{"compound": "Ba2RuIrGa6", "space_group": "Fm-3m", "method": "r2SCAN", "main component V_zz of the EFG tensor at Ba [×10²¹ V/m²]": 0.00, "main component V_zz of the EFG tensor at Ru [×10²¹ V/m²]": 0.00, "main component V_zz of the EFG tensor at Ir [×10²¹ V/m²]": 0.00, "main component V_zz of the EFG tensor at Ga [×10²¹ V/m²]": -20.6, "EFG asymmetry parameter η at the Ga site": 0.00, "magnitude of C_Q(Ga) [MHz]": 85.3}